Simulation summary

Calculations on AsCl4Cs10NS8 (Imm2, orthorhombic) with HSEsol yield a magnetic moment of 0.00 μB per atom.
With hybrid DFT (HSE06), we obtain for S3Sr2Zn (Pnma, orthorhombic) a theoretical min. direct gap of 3.34 eV.
Calculations on cubic pyrochlore calcium pyrotantalate with r²SCAN+rVV10 yield a theoretical band-gap energy of 2.78 eV.
Calculations on MgS2Zn (P-4m2, tetragonal) with DD-r²SCANH with spin-orbit coupling yield a theoretical band-gap energy of 4.63 eV.